Cl diffusion along the coincidence interface of Ir(111) with Si-terminated 3C-SiC(111), matched at 4:3 surface cells, rotated by 30°, SiC strained by 1.9% and 1.9%; RPBE (remark: the same calculation in r2SCAN missed its lab check; an idealized interface); relative energy of substitutional Cl, referenced to the most stable Cl state there: 0.50 eV; energy of the Cl–vacancy complex on Ir sites above the most stable Cl configuration there: 0.00 eV
interphase-boundary diffusion of Cl along coincidence-matched Rh(111)/β-Si3N4(0001), 25:3 lattice match, 30° rotation, strains of 2% and 2% in Si3N4; r²SCAN (remark: this method missed its lab check; an idealized interface); relative energy of substitutional Cl, referenced to the most stable Cl state there: 0.12 eV; energy of the Cl–vacancy complex on Rh sites above the most stable Cl configuration there: 0.00 eV; relative stability of the Cl interstitial/interstitialcy (energy above the lowest-energy Cl state there): 0.88 eV